Simulation summary

According to r²SCAN, tetragonal Cs$_2$CrH$_5$ in P4/mmm, No. 123 has a DOS effective mass m$_d$* of the conduction band of 1.6 mₑ, a conduction band effective density of states N$_c$ at 300 K of 4.9e+19 cm^-3, an energy separation to the next conduction band of the same spin of 0.43 eV, a m$_{dh}$* of 24 mₑ, a valence band effective density of states N$_v$ at 300 K of 2.9e+21 cm^-3 and an energy separation to the next valence band of the same spin of 0.09 eV.